Calculated properties

KAuS3 [C2/c], (001) surface, 3.4 Å film
functional: HISS
calculated minimum direct energy gap: 3.717 eV

SrHI [P4/nmm], sheet, 1 layer
functional: rev-vdW-DF2
calculated band gap: 4.04 eV

MgSnFeF6(100) surface [#5], film thickness 10.5 Å
functional: HSE12s
maximum site-projected spin moment: 3.597 μB

Cd5ZnS2Se4(10-10) surface [#157], film thickness 6.3 Å
functional: Stillinger-Weber (force field)
γ_surf: 0.85 J m-2

Zn2TeSe [#26]
functional: PBEsol
calculated density: 5.581 g/cm3
mean NN distance: 2.493 Å
unit-cell edge length a: 4.137 Å
lattice constant b: 7.145 Å
unit cell dimension c: 6.791 Å
mean interatomic distance between tellurium and its 4 nearest neighbouring atoms: 2.613 Å

BeGePAs [Cc], Si substituting for P, 1 in 8
functional: r2SCAN
substitution energy E_sub: 1.79 eV

MgZn5S4Se2 [#156], neutral selenium antisite on the sulfur site (site 1 of 4), 36-atom supercell
functional: DD-PBE0
calculated largest energy gap near the Fermi level: 2.877 eV
calculated E_LUMO − E_HOMO: 2.877 eV

Ni2AuIn [#123], neutral missing nickel atom, vs. pure elements, 32 atoms/cell
functional: rMS-RPBEl
remark: doubtful: it includes the strain energy of another functional's geometry
formation energy: 0.44 eV

Cd3B2O6 [#2], neutral cadmium interstitial, vs. pure elements, 44 atoms/cell
functional: r²SCAN+D3(BJ)
remark: doubtful: it includes the strain energy of another functional's geometry
formation energy: 2.44 eV

CoAgCu2 [#160]
functional: PET-OMat-S (machine-learned potential)
K_0: 132 GPa

BaAg2 [P6/mmm], (11-20) surface, 7.2 Å film
functional: PBEsol
calculated band gap: 0.00 eV

Sc2Ge(001) surface [#129], film thickness 22.3 Å
functional: r²SCAN+rVV10
calculated band gap: 0.00 eV

Sc2NbPt9 [#123], platinum-site iridium (site 2 of 4), on 1 of 18 sublattice sites
functional: r²SCAN+rVV10
D(E) averaged from about 0.4 eV below to about 0.4 eV above E_F: 0.418 states/eV per atom

baddeleyite-type ScOF(010) surface, film thickness 5.1 Å
functional: HSE06
VBM depth below vacuum: 4.71 eV

C14 Laves phase ScTc2 [P63/mmc], neutral Sc vacancy, 36-atom cell
functional: r2SCAN
average outward displacement of the defect's nearest neighbors: -0.013 Å
largest displacement of a host atom: 0.163 Å

FeRh2Al8, (001) film, about 11 Å thick, orientation given in the ordered crystal's axes, with silicon in place of the outermost aluminum
functional: r2SCAN
D(E) averaged from about 0.2 eV below to about 0.2 eV above E_F: 0.260 states/eV per atom
spin polarization near the Fermi level: 15.54 %
maximum site-projected spin moment: 2.175 μB